DFT results

the barium yttrium chromium oxide Ba2YCr3O8 [P4/mmm, No. 123] was studied in r2SCAN+U, where its μ0M equals 0.22 T and its spin polarisation at the Fermi level equals -54 %.